Simulation summary

According to r²SCAN, NaTeO₂F (Pnma) has an average volume per atom of 14.8 Å^3/atom.

According to r²SCAN+rVV10, Li3LaSb2 (P-3m1) has an average volume per atom of 22.9 Å^3/atom.

At the PBE level, BaPtSe₆ (R3̄) shows an average volume per atom of 26.3 Å^3/atom.

According to r²SCAN, BaRu₂P₂ (I4/mmm) has an average volume per atom of 19.9 Å^3/atom.